DFT results

Crystal; Space group; Functional; Result
Zn3Au2Ba; P6/mmm, hexagonal; DFT-r2SCAN; "Ba-site V_zz 16.8 ×10²¹ V/m²; η_Q(Ba) 0.00; magnitude of e²qQ/h at the Ba site 95.7 MHz; position of the highest-frequency peak in the barium NQR spectrum 47.9 MHz; Zn-site V_zz 5.63 ×10²¹ V/m²; η_Q(Zn) 0.58"
TiGeTe6; C2/m; r²SCAN+rVV10; electron effective mass 0.29 m₀
Al5Fe6Nb; Immm, orthorhombic; DFT-r2SCAN; "largest on-site spin moment (sphere-integrated) 2.10 μB; stabilization energy of the best altermagnetic state over the best competing magnetic state -117 meV per magnetic atom"
C18H18N8NiO2; P-1, triclinic; r²SCAN+rVV10; "electron effective mass at 2° from the c axis 4.9 m₀; m_e* at 7° from [1−10] 17 m₀; electron effective mass at 20° from the normal to the bc plane 28 m₀"
ordered Rb0.5K0.5BF4; R-3m, rhombohedral; r²SCAN+SOC; "spin-orbit-induced spin splitting in the valence band 0.00 meV; linear-in-k valence-band spin-splitting parameter 0.00 eV Å; CB spin splitting 0.00 meV; CB spin-splitting coefficient α 0.00 eV Å"
C16H16BrNO4; Cc, monoclinic; r²SCAN+rVV10; "number of electrons in occupied 2p states per C atom 2.7; carbon 2p band centre (filled states only, valence band top at zero) -5.17 eV; number of electrons in occupied 1s states per H atom 0.7; hydrogen 1s band centre (filled states only, valence band top at zero) -5.63 eV; number of electrons in occupied 2p states per O atom 4.3; oxygen 2p band centre (filled states only, valence band top at zero) -4.13 eV"
NiMnTa; Imma, orthorhombic; DFT-r2SCAN; bulk modulus B_0 185 GPa
CoSb2F8; C2/m, monoclinic; r²SCAN+U+rVV10; "Co-site V_zz -9.43 ×10²¹ V/m²; η_Q(Co) 0.68; magnitude of e²qQ/h at the Co site 95.7 MHz; position of the highest-frequency peak in the cobalt NQR spectrum 19.5 MHz; Sb-site V_zz -36.1 ×10²¹ V/m²; η_Q(Sb) 0.42"
NiRh2Cu6; P-1; DFT-r2SCAN; "elastic modulus c45 -25.0 GPa; elastic modulus c46 12.2 GPa; elastic modulus c56 -7.5 GPa"
Th2CeBa3N6; C2/m, monoclinic; DFT-r2SCAN; "E above hull 33 meV/atom; E_coh 5.57 eV per atom; ρ 7.80 g cm⁻³; E_form (SOC) -1.346 eV per atom"
IrCoNbMg; F-43m, cubic; DFT-r2SCAN; "unscreened intraband plasma energy 2.68 eV; lowest bulk plasmon energy 15.87 eV; opaque-surface solar absorptance α_sol 47 %; daylight transmittance of a 10 nm film 16 %; average interband ε₂ between 800 and 2500 nm 27"
SnCuAs2; I-42d, tetragonal; DFT-r2SCAN; cell volume per atom 24 Å³ per atom